At the r²SCAN level, TaO2F (tantalum dioxyfluoride) in P3121, #152 shows an elongation of the Wulff shape of 1.14, a flatness of the crystal's equilibrium form of 1, a percentage of total facet area from the dominant form in the equilibrium morphology of 51 %, an area-weighted mean surface energy from the Wulff construction of 0.97 J m⁻², a formation energy ΔE_f for a 5 nm crystallite of -3.165 eV/atom and a sphericity of the equilibrium crystal shape of 0.92.

According to r²SCAN, TbCu2In in Fm-3m, #225 has an elongation of the Wulff shape of 1, a flatness of the crystal's equilibrium form of 1, an area-weighted mean surface energy from the Wulff construction of 1.37 J m⁻², a formation energy ΔE_f for a 5 nm crystallite of -0.197 eV/atom, a sphericity of the equilibrium crystal shape of 0.98 and a {100} Wulff area fraction of 18 %.

According to r²SCAN, Hf3Zn3N in Fd-3m, #227 has an elongation of the Wulff shape of 1, a flatness of the crystal's equilibrium form of 1, an area-weighted mean surface energy from the Wulff construction of 2.01 J m⁻², a formation energy ΔE_f for a 5 nm crystallite of -0.563 eV/atom and a sphericity of the equilibrium crystal shape of 0.98.

At the r2SCAN+rVV10 level, In4Nb3O6 in P21/m, #11 shows an elongation of the Wulff shape of 1.02, a flatness of the crystal's equilibrium form of 1.8, a percentage of total facet area from the dominant form in the equilibrium morphology of 45 %, an area-weighted mean surface energy from the Wulff construction of 0.73 J m⁻², a formation energy ΔE_f for a 5 nm crystallite of -1.718 eV/atom and a sphericity of the equilibrium crystal shape of 0.82.

According to r²SCAN, ordered Cs0.5Rb0.5LaThTiO6 in P-4, #81 (remark: with most of the surface rearranged) has an elongation of the Wulff shape of 1.05, a flatness of the crystal's equilibrium form of 1, an area-weighted mean surface energy from the Wulff construction of 0.83 J m⁻², a formation energy ΔE_f for a 5 nm crystallite of -3.277 eV/atom and a sphericity of the equilibrium crystal shape of 0.93.

At the r²SCAN level, Hf3O3N2 in Cmcm, #63 shows an elongation of the Wulff shape of 1.11, a flatness of the crystal's equilibrium form of 1.03, a percentage of total facet area from the dominant form in the equilibrium morphology of 42 %, an area-weighted mean surface energy from the Wulff construction of 1.26 J m⁻², a formation energy ΔE_f for a 5 nm crystallite of -2.812 eV/atom and a sphericity of the equilibrium crystal shape of 0.88.

At the r²SCAN level, Sc7GaN7 in Cmcm shows an elongation of the Wulff shape of 1, a flatness of the crystal's equilibrium form of 5.85, a percentage of total facet area from the dominant form in the equilibrium morphology of 74 %, an area-weighted mean surface energy from the Wulff construction of 0.46 J m⁻², a formation energy ΔE_f for a 5 nm crystallite of -1.904 eV/atom and a sphericity of the equilibrium crystal shape of 0.56.

At the r2SCAN+rVV10 level, CsBa5Ti17NbSb24 in Fmm2, #42 shows an elongation of the Wulff shape of 1.08, a flatness of the crystal's equilibrium form of 3.37, a percentage of total facet area from the dominant form in the equilibrium morphology of 65 %, an area-weighted mean surface energy from the Wulff construction of 0.56 J m⁻², a formation energy ΔE_f for a 5 nm crystallite of -0.593 eV/atom and a sphericity of the equilibrium crystal shape of 0.70.

According to r²SCAN, Zr4C2O in C2/m, #12 has an elongation of the Wulff shape of 1.01, a flatness of the crystal's equilibrium form of 1.18, a percentage of total facet area from the dominant form in the equilibrium morphology of 42 %, an area-weighted mean surface energy from the Wulff construction of 1.91 J m⁻², a formation energy ΔE_f for a 5 nm crystallite of -1.196 eV/atom and a sphericity of the equilibrium crystal shape of 0.89.

At the r2SCAN+rVV10 level, Ti6Re2Os3Hg5 in P-4m2, #115 shows an elongation of the Wulff shape of 1, a flatness of the crystal's equilibrium form of 3.61, a percentage of total facet area from the dominant form in the equilibrium morphology of 65 %, an area-weighted mean surface energy from the Wulff construction of 1.14 J m⁻², a formation energy ΔE_f for a 5 nm crystallite of -0.205 eV/atom and a sphericity of the equilibrium crystal shape of 0.70.

According to r²SCAN, HfZr3C4 in P-6m2 has an elongation of the Wulff shape of 1.35, a flatness of the crystal's equilibrium form of 1, a percentage of total facet area from the dominant form in the equilibrium morphology of 52 %, an area-weighted mean surface energy from the Wulff construction of 2.44 J m⁻², a formation energy ΔE_f for a 5 nm crystallite of -0.621 eV/atom and a sphericity of the equilibrium crystal shape of 0.93.

At the r²SCAN level, Sc7As3Se in P3m1, #156 shows an elongation of the Wulff shape of 1.13, a flatness of the crystal's equilibrium form of 1, an area-weighted mean surface energy from the Wulff construction of 0.89 J m⁻², a formation energy ΔE_f for a 5 nm crystallite of -0.958 eV/atom and a sphericity of the equilibrium crystal shape of 0.93.

At the r2SCAN+rVV10 level, NaTbMgZr2B5 in R-3m shows an elongation of the Wulff shape of 1, a flatness of the crystal's equilibrium form of 4.88, a percentage of total facet area from the dominant form in the equilibrium morphology of 68 %, an area-weighted mean surface energy from the Wulff construction of 0.92 J m⁻², a formation energy ΔE_f for a 5 nm crystallite of -0.568 eV/atom and a sphericity of the equilibrium crystal shape of 0.63.

According to r²SCAN, Ti5N6 in C2/m has an elongation of the Wulff shape of 1.01, a flatness of the crystal's equilibrium form of 1.01, a percentage of total facet area from the dominant form in the equilibrium morphology of 65 %, an area-weighted mean surface energy from the Wulff construction of 1.32 J m⁻², a formation energy ΔE_f for a 5 nm crystallite of -1.670 eV/atom and a sphericity of the equilibrium crystal shape of 0.82.

According to r²SCAN, Nb2Co12P7 in P-6, #174 has an elongation of the Wulff shape of 1.01, a flatness of the crystal's equilibrium form of 1, an area-weighted mean surface energy from the Wulff construction of 2.03 J m⁻², a formation energy ΔE_f for a 5 nm crystallite of -0.414 eV/atom and a sphericity of the equilibrium crystal shape of 0.95.

According to r2SCAN+rVV10, Hf15N16 in P-3m1 has an elongation of the Wulff shape of 1.24, a flatness of the crystal's equilibrium form of 1, a percentage of total facet area from the dominant form in the equilibrium morphology of 26 %, an area-weighted mean surface energy from the Wulff construction of 2.37 J m⁻², a formation energy ΔE_f for a 5 nm crystallite of -1.737 eV/atom and a sphericity of the equilibrium crystal shape of 0.94.